{"compound": "amorphous InGaZnO4 of low density (4.75 g/cm³)", "system": "Ga atom (neighbours O at 1.82, 1.84 and 1.89 Å; H at 1.64 Å; nearest metal In at 3.16 Å; 1.64 Å from the defect) at an O vacancy holding two H (charge 0; as two H on metals; the missing O was bonded to 2 In and 1 Ga; nearest metals Ga at 1.7 Å, In at 2.0 Å, In at 2.4 Å, Ga at 3.3 Å and Zn at 3.8 Å)", "method": "r²SCAN", "remark": "such values missed their lab check; a learned potential made the glass", "quadrupole coupling C_Q of ⁷¹Ga [MHz]": 18.3, "field-gradient asymmetry η": 0.53}